Calculated properties

- Nb₂O₅ (niobium oxide) (P2₁/m): r²SCAN+rVV10 mean vibrational wavenumber of the Nb sublattice 254 cm⁻¹, mean vibrational wavenumber of the O sublattice 443 cm⁻¹
- BaS₃ (barium sulfide) (Aea2): r²SCAN+rVV10 mean vibrational wavenumber of the Ba sublattice 83 cm⁻¹, mean vibrational wavenumber of the S sublattice 220 cm⁻¹
- Cu₂BeSnTe₄ (copper beryllium tin telluride) (I4̄): r²SCAN+rVV10 mean vibrational wavenumber of the Cu sublattice 127 cm⁻¹, mean vibrational wavenumber of the Be sublattice 414 cm⁻¹, mean vibrational wavenumber of the Sn sublattice 132 cm⁻¹, mean vibrational wavenumber of the Te sublattice 117 cm⁻¹
- wurtzite BeS (P6₃mc): r2SCAN meta-GGA mean vibrational wavenumber of the Be sublattice 509 cm⁻¹, mean vibrational wavenumber of the S sublattice 298 cm⁻¹
- Ca₄CeN₄ (calcium cerium nitride) (C2/m): r2SCAN meta-GGA mean vibrational wavenumber of the Ca sublattice 217 cm⁻¹, mean vibrational wavenumber of the Ce sublattice 143 cm⁻¹, mean vibrational wavenumber of the N sublattice 340 cm⁻¹
- BaMn₂V₂O₈ (barium manganese vanadium oxide) (I4₁/acd): r²SCAN+U mean vibrational wavenumber of the Ba sublattice 90 cm⁻¹, mean vibrational wavenumber of the Mn sublattice 190 cm⁻¹, mean vibrational wavenumber of the V sublattice 415 cm⁻¹, mean vibrational wavenumber of the O sublattice 416 cm⁻¹
- infinite-layer LaNiO₂: r²SCAN+U ⟨ω_ph⟩ 252 cm⁻¹, θ_D (from mean phonon frequency) 483 K, width of the widest forbidden frequency range between phonon bands 0 cm⁻¹, zero-point energy 46.8 meV/atom, constant-volume specific heat capacity at 298 K 0.376 J/(g K)
- NASICON Ti₂(PO₄)₃: r2SCAN meta-GGA mean vibrational wavenumber of the Ti sublattice 252 cm⁻¹, mean vibrational wavenumber of the P sublattice 585 cm⁻¹, mean vibrational wavenumber of the O sublattice 482 cm⁻¹
- Cu₂GaAlO₄ (copper gallium aluminum oxide) (P3̄m1): r2SCAN meta-GGA mean vibrational wavenumber of the Cu sublattice 169 cm⁻¹, mean vibrational wavenumber of the Ga sublattice 251 cm⁻¹, mean vibrational wavenumber of the Al sublattice 409 cm⁻¹, mean vibrational wavenumber of the O sublattice 516 cm⁻¹
- Ag(AsF₆)₂ (P1̄): r²SCAN+rVV10 mean vibrational wavenumber of the Ag sublattice 141 cm⁻¹, mean vibrational wavenumber of the As sublattice 338 cm⁻¹, mean vibrational wavenumber of the F sublattice 352 cm⁻¹
- Li₂BeCl₄ (lithium beryllium chloride) (Pnma): r2SCAN meta-GGA mean vibrational wavenumber of the Li sublattice 230 cm⁻¹, mean vibrational wavenumber of the Be sublattice 496 cm⁻¹, mean vibrational wavenumber of the Cl sublattice 171 cm⁻¹
- SrGaAsO (P6₃mc): r2SCAN meta-GGA mean vibrational wavenumber of the Sr sublattice 129 cm⁻¹, mean vibrational wavenumber of the Ga sublattice 189 cm⁻¹, mean vibrational wavenumber of the As sublattice 164 cm⁻¹, mean vibrational wavenumber of the O sublattice 388 cm⁻¹